Computed values

| formula | symmetry | method | plasma frequency [eV] | RMS Fermi velocity [×10⁵ m/s] | electrical resistivity times electron MFP [×10⁻¹⁶ Ω m²] | smallest principal plasma frequency [eV] | max. plasma freq. [eV] | electrical resistivity times electron mean free path (ρ·λ) for transport along the best axis [×10⁻¹⁶ Ω m²] |
|---|---|---|---|---|---|---|---|---|
| TiPt2Zn | Pmmn | DFT (r2SCAN) | 4.20 | 5.40 | 15.6 | 3.10 | 5.12 | 10.6 |